Calculated properties

In4Nb2VPO16 in Imm2 | DFT-r2SCAN | E$_{mix}$ (ref. In$_2$NbVO$_8$ and In$_2$NbPO$_8$, both Amm2) 3.780 meV/atom